First-principles data

| Crystal | Case | Functional | Remark | Energy of mixing from GeCrTe3 and GeWTe3 as such sheets [meV/atom] |
|---|---|---|---|---|
| Ge2CrWTe6 | two-dimensional structure | DFT-PBEsol | doubtful: the cell and its end members may not have kept one structure | 14.95 |